First-principles data

SnP [R3m] by DFT (LDA) (remark: doubtful: it includes the strain energy of another functional's geometry) → formation enthalpy 0.06 eV/atom
GeMg2N4Sn [No. 82] by AK13 → reciprocal of the direction-averaged inverse hole effective mass 0.937 m_e
GaS5SrTa [No. 15] by r2SCAN+D3(BJ) → volume per atom 23.0 Å^3/atom
AlGaMgS3Te [No. 1] by hybrid DFT (HSE06) → max. Γ phonon freq. (computed cell) 438.1 cm-1
Ga4InMgS8 [No. 216] by MS-PBEl → volume per atom 20.4 Å^3/atom
NbO7Sn2Ta [No. 8], uniaxially strained by +3% along [001], zero transverse strain by DFT (r2SCAN) → static relative permittivity 29.3
ScZrIn [Cmcm] by hybrid DFT (HSE06) (remark: doubtful: a missing or small moment may come from starting with too little spin, or none) → mean density of states in a window of roughly ±0.4 eV centred on E_F 0.957 states/eV per atom
AgCsPo [No. 129] by CAM-B3LYP+SOC (remark: without LO-TO splitting) → top zone-centre optical mode 81 cm-1
Li2S3Si [No. 36] by r2SCAN+D3(BJ)-ATM (remark: without LO-TO splitting) → top zone-centre optical mode 598 cm-1
Ca2CuO3 [No. 71], -2% uniaxial deformation along [100] by PBEsol+DMFT → largest long-lived d-shell local moment in the paramagnetic state 0.753 μB, maximum instantaneous local moment of a d shell 0.906 μB
InPS2Se2 [No. 5] by hybrid DFT (HSE06) → calculated min. direct gap 3.068 eV
Br4Cs2InTl [No. 10] by DFT (PBEsol) → average high-frequency dielectric constant 3.688, n_∞ (orientational average) 1.920
AsLa3O6 [No. 148] by vdW-DF-cx (remark: doubtful: it includes the strain energy of another functional's geometry) → formation enthalpy -2.92 eV/atom
IrCu [I41/amd], on the lattice of IrRh by rev-vdW-DF2 → mean density of states in a window of roughly ±0.2 eV centred on E_F 1.091 states/eV per atom, average Fermi velocity 2.637 10⁵ m/s
Bi4CdGe2Zn [No. 82] by DFT (r2SCAN) → mean density of states in a window of roughly ±0.2 eV centred on E_F 0.082 states/eV per atom
BrCl2OV [No. 12] by HSE06+D3(BJ) → volume per atom 20.8 Å^3/atom
AlIn3S2Si2 [No. 5] by mBEEF → reciprocal of the direction-averaged inverse hole effective mass 0.338 m_e, ΔE_mix vs. I-42d Al2SiS and I-42d In2SiS -8.032 meV atom⁻¹
AsCu2GaSe4 [No. 121] by DFT (r2SCAN) → formation enthalpy -0.27 eV/atom
LaSSbSr [No. 160] by SevenNet-0 (machine-learned potential) → bulk modulus B 47 GPa
Ta3Li2 [I4/mmm] by DFT (LDA) → volume per atom 16.7 Å^3/atom
Al4Pb [I4/m] by PBEsol+D3(BJ) → volume per atom 19.0 Å^3/atom
TaSn [I4/mmm] by hybrid DFT (HSE06) → mean density of states in a window of roughly ±0.2 eV centred on E_F 0.583 states/eV per atom, average Fermi velocity 4.469 10⁵ m/s
Ga2Se3 [I41md], +2.4% biaxial strain in the (001) plane, other dimensions held by PET-OMAD-S (machine-learned potential) → energy relative to the unstrained structure 6.889 meV atom⁻¹, average in-plane normal stress (+ tensile, − compressive) 1.581 GPa
N2SrTa [No. 166], in the unit cell of CaTaN2 by HISS (remark: without LO-TO splitting) → top zone-centre optical mode 700 cm-1
Ag2BaPd4Sr3 [No. 5] by vdW-DF-cx (remark: doubtful: it includes the strain energy of another functional's geometry) → ΔE_mix vs. Immm Sr2Pd2Ag and Immm Ba2Pd2Ag 2.337 meV atom⁻¹
Na2AgInSe2 [P-6m2], on the lattice of Na2AgAuSe2 by WC → mean density of states in a window of roughly ±0.2 eV centred on E_F 0.276 states/eV per atom
CaPb3F8 [Pm-3m] by DFT (PBEsol) → static relative permittivity 19.5
Al2EuPdZn [No. 42] by DFT (PBEsol) → magnetic moment 1.37 Bohr magnetons per atom
Ag2LiSi [No. 225] by rev-vdW-DF2 → volume per atom 15.4 Å^3/atom
MgMo2N4Zn [No. 164] by DFT (PBEsol) → calculated min. direct gap 1.766 eV
ordered Mg0.5Zn0.5O [No. 123] by DFT (PBEsol) (remark: without LO-TO splitting) → top zone-centre optical mode 497 cm-1
CaCuScTe3 [No. 11] by DFT (r2SCAN) → min. optical phonon freq. at Γ (imag. as negative) 40.19 cm-1, average lattice thermal conductivity at 300 K 1.851 W m-1 K-1, lattice thermal conductivity (κ_xx + κ_yy + κ_zz)/3 at 300 K with one isotope per element 1.860 W m-1 K-1